HISS run on O vacancy close to the interface between SiO2 and 4H-SiC(11-20), 0.0 Å into the amorphous SiO2 from interface 1, total charge 0, reaction: Si-Si + H2 → Si-H + H-Si (remark: one path at one site in one model; may include a change elsewhere in the stack; the reactants have a lower arrangement; not checked against measurements) finished: EIS relative to neutral site + H2(g) = 0.36 eV
r2SCAN run on diamond (carbon), oxygen substitutional adjacent to a magnesium substitutional, Cs-symmetric defect, net charge -1 finished: average distance between the defect O atom and 2 neighboring C atoms = 1.426 Å, total magnetic moment (spin contribution) = 1 μ_B
rev-vdW-DF2//r²SCAN+rVV10 run on bare amorphous HfO2, MoO2Cl2 adsorbed on a full inhibitor layer of (dimethylamino)trimethylsilane (bound by SiMe3(NMe2) → SiC3H9* + C2H6N*; 0.8 per nm²), 1.19 nm² cell (remark: not checked against measurements; includes a rearrangement of the surface; one patch of a glass that a learned potential made) finished: molecular adsorption energy (negative if bound) = -1.27 eV
ωB97M-V/SMD//B3LYP-D4 with 12 explicit outer waters plus a DLPNO-CCSD(T) correction found without them run on the aqueous equilibrium C2H5NO2 ⇌ C2H4NO2⁻ + H⁺, ligand, in any protonation state: glycinate (remark: the method's mean absolute error on like measurements is 1.0 log units) finished: pK_a at 25 °C = 9.3
CCSD(T)//ωB97X-D3(BJ) run on gas-phase dissociative electron attachment e⁻ + HfCp(OH) → Hf(OH)⁻ + Cp (remark: not checked against measurements) finished: 0 K thermochemical threshold energy = 4.32 eV
PBEsol + Boltzmann transport run on niobium tin carbide MAX phase [P6_3/mmc] (remark: the same calculation in r2SCAN missed its lab check) finished: electron mean free path in the a direction at 295 K, as the ρλ product over the electron-phonon resistivity = 7.89 nm, electron mean free path in the c direction at 295 K, as the ρλ product over the electron-phonon resistivity = 6.87 nm, current-weighted electron MFP along a at 295 K = 8.30 nm, current-weighted electron MFP along c at 295 K = 7.42 nm
r²SCAN-D4/SMD//B3LYP-D4 run on Ge–Si bond oxidation in Ge(SiH3)(OH)2-SiH3 (SiGe cluster model) by aqueous H2O2, 1 M etchant, +6 explicit H2O, multi-step oxidation (remark: this method missed its lab check) finished: G(reactant complex) − G(separated reactants) at 25 °C = 8.7 kJ mol⁻¹, Gibbs energy change at 25 °C on going from the separated reactants to transition state 1 (Si-O formation accompanied by 3 H transfers) = 62.4 kJ mol⁻¹, Gibbs energy at 25 °C of intermediate 1 (bond not yet cleaved) with respect to the infinitely separated reactants = 41.8 kJ mol⁻¹, Gibbs free energy of the second intermediate (bond cleaved, nothing in its place) relative to the separated reactants at 25 °C = 32.8 kJ mol⁻¹, Gibbs energy of the third transition state relative to the separated reactants (Ge-O forms, O-O breaks and 2 H transfers, 25 °C) = 48.0 kJ/mol, ΔGPC relative to isolated reactants (T = 25 °C) = -435.3 kJ mol⁻¹
r²SCAN+rVV10 run on β-Si3N4(0001) (NH2: 6.0 nm⁻², NH: 6.0 nm⁻²), band of the bend of NH bonded to two Si (the higher in wavenumber of 2 such; one mode per cell) at the reacting site before the step N-H* + Hf(NMe2)4 → N-Hf(NMe2)3* + HNMe2, supercell cross-section 1.5 nm² (remark: not checked against measurements) finished: surface-normal component of the infrared intensity per cell = 14 km/mol